Calculated properties

formula  symmetry  functional  result
B2 RuV  Pm3̄m  DFT (PBEsol)  density of states N(E) averaged over approximately E_F ± 0.2 eV 1.593 states/eV per atom; ⟨v_F⟩ 3.049 10⁵ m/s; Hill shear modulus 88.45 GPa; VRH Young's modulus 239.8 GPa; C11 361.6 GPa; C12 234.9 GPa
Fe-Co-Sn compound Fe₃Co₄Sn₂  P3̄m1  AM05+SOC  density of states N(E) averaged over approximately E_F ± 0.2 eV 0.982 states/eV per atom; max. atomic spin moment m_s 2.836 Bohr magnetons; largest orbital moment magnitude on any atom 0.069 Bohr magnetons